Computed values

| formula | case | functional | remark | result |
|---|---|---|---|---|
| γ-InSe (R3m) with As on 2% of the Se sites (3.4×10²⁰ cm⁻³) | bulk layered crystal, periodic array of neutral dopants, site beside 3 In (in its layer's lower half, along z), at the undoped r2SCAN+rVV10 lattice, site symmetry 3m, no spin-orbit coupling | TASK on r2SCAN+rVV10 geometries | not checked against measurements; another form is close in energy, and other methods may prefer it | ΔEV on doping (host-core aligned) 0.107 eV; spectral weight retained by the valence band edge 90 %; atom-projected weight of As at the valence band edge EV 7.0 %; change in CBM energy due to doping, with the host atom cores as reference 0.037 eV; spectral weight retained by the conduction band edge 99 %; arsenic character of the conduction band edge 0.8 % |
| GaAs (F-43m) with Y on 6.25% of the Ga sites (1.4×10²¹ cm⁻³) | periodic array of neutral dopants, at the undoped r2SCAN lattice, no spin-orbit coupling | TASK on r2SCAN geometries | not checked against measurements | ΔEV on doping (host-core aligned) -0.111 eV; spectral weight retained by the valence band edge 95 %; atom-projected weight of Y at the valence band edge EV 6.0 %; change in CBM energy due to doping, with the host atom cores as reference 0.104 eV; spectral weight retained by the conduction band edge 84 %; yttrium character of the conduction band edge 0.2 % |
| As-doped ZnSe (F-43m, 6.25% of Se sites substituted, 1.4×10²¹ cm⁻³) | periodic dopants in charge state q = 0, undoped lattice parameters from r2SCAN, w/o SOC | HSE06 on r2SCAN geometries | not checked against measurements | ΔEV on doping (host-core aligned) 0.315 eV; spectral weight retained by the valence band edge 81 %; atom-projected weight of As at the valence band edge EV 16 %; change in CBM energy due to doping, with the host atom cores as reference 0.128 eV; spectral weight retained by the conduction band edge 99 %; arsenic character of the conduction band edge 3.1 % |
| cubic In₂O₃ (space group Ia-3) in which I replaces 2.08% of the O atoms (9.5×10²⁰ cm⁻³) | periodic dopants in charge state q = 0, undoped lattice parameters from r2SCAN, w/o SOC | TASK on r2SCAN geometries | not checked against measurements | ΔEV on doping (host-core aligned) -0.043 eV; spectral weight retained by the valence band edge 91 %; atom-projected weight of I at the valence band edge EV 1.8 %; change in CBM energy due to doping, with the host atom cores as reference -0.042 eV; spectral weight retained by the conduction band edge 96 %; iodine character of the conduction band edge 1.3 % |
| InGaZnO4 (R3m) with Ti on 4% of the Zn sites (4.9×10²⁰ cm⁻³) | crystal with Ga and Zn in separate layers, periodic array of neutral dopants, at the undoped r2SCAN lattice, no spin-orbit coupling | r²SCAN | not checked against measurements | ΔEV on doping (host-core aligned) -0.021 eV; spectral weight retained by the valence band edge 82 %; atom-projected weight of Ti at the valence band edge EV 0.1 %; change in CBM energy due to doping, with the host atom cores as reference -0.019 eV; spectral weight retained by the conduction band edge 99 %; titanium character of the conduction band edge 0.2 % |
| Si₃Ge (space group P-4m2) with substitutional P occupying 1.04% of the Si sublattice (3.8×10²⁰ atoms/cm³) | ordered alloy, neutral dopant array, 4 Si nearest neighbours, unrelaxed cell (undoped r2SCAN lattice), site symmetry -42m, SOC off | HSE06 on r2SCAN geometries | not checked against measurements; another form is close in energy, and other methods may prefer it | ΔEV on doping (host-core aligned) -0.023 eV; spectral weight retained by the valence band edge 99 %; atom-projected weight of P at the valence band edge EV 0.5 %; change in CBM energy due to doping, with the host atom cores as reference -0.035 eV; spectral weight retained by the conduction band edge 100 %; phosphorus character of the conduction band edge 0.6 % |
| S-substituted AlN (P63mc, N-site dopant fraction 6.25%, dopant concentration 3.0×10²¹ cm⁻³) | periodic dopants in charge state q = 0, undoped lattice parameters from r2SCAN, w/o SOC | TASK on r2SCAN geometries | not checked against measurements | ΔEV on doping (host-core aligned) -0.060 eV; spectral weight retained by the valence band edge 96 %; atom-projected weight of S at the valence band edge EV 6.4 %; Ev(minority spin) − Ev(majority spin) 0.031 eV |
| 2H-MoTe2 (P63/mmc) with O on 6.25% of the Te sites (1.6×10²¹ cm⁻³) | bulk layered crystal, periodic array of neutral dopants, at the undoped r2SCAN+rVV10 lattice, no spin-orbit coupling | TASK on r2SCAN+rVV10 geometries | not checked against measurements | ΔEV on doping (host-core aligned) 0.356 eV; spectral weight retained by the valence band edge 59 %; atom-projected weight of O at the valence band edge EV 12 %; change in CBM energy due to doping, with the host atom cores as reference 0.106 eV; spectral weight retained by the conduction band edge 69 %; oxygen character of the conduction band edge 1.1 % |